Calculated properties

CoH(PF3)4 adsorbed on Si-terminated CoSi2(111) precovered with 6.1 Co per nm², 1.49 nm² cell; RPBE//rev-vdW-DF2 (remark: the same calculation in rev-vdW-DF2 missed its lab check on clean surfaces; an adsorbed state may be short-lived; it binds differently on the clean surface); change in adsorption energy from the clean surface (positive if weaker): 0.08 eV
gaseous GaCl2(hfac), name: dichloro(hexafluoroacetylacetonato)gallium; G0W0@ωB97X-D3(BJ)//ωB97X-D3(BJ) (remark: not checked against measurements); binding energy of occupied level 20 (counted from the highest, with levels of like energy grouped): 21.2 eV; binding energy of occupied level 21 (counted from the highest, with levels of like energy grouped): 22.0 eV; binding energy of occupied level 22 (counted from the highest, with levels of like energy grouped): 22.9 eV; binding energy of occupied level 23 (counted from the highest, with levels of like energy grouped): 24.6 eV; binding energy of occupied level 24 (counted from the highest, with levels of like energy grouped): 24.7 eV; binding energy of occupied level 25 (counted from the highest, with levels of like energy grouped): 25.1 eV
gaseous BOF, name: fluorooxoboron; binary-encounter-Bethe (BEB) theory on G0W0 levels//ωB97X-D3(BJ) (remark: not checked against measurements); total electron-impact ionization cross section at 200 eV: 3.63 Å²; total electron-impact ionization cross section at 500 eV: 2.34 Å²; total electron-impact ionization cross section at 1000 eV: 1.48 Å²
Br-covered (3.8 per nm²) rearranged C54-TiSi$_{2}$(001), starting from the bare surface, 1.57 nm^2 surface supercell; RPBE//r²SCAN+rVV10 (remark: a rebuilt layer, which a real surface needn't reach); work function: 4.97 eV; change in work function from the unmodified surface: 0.67 eV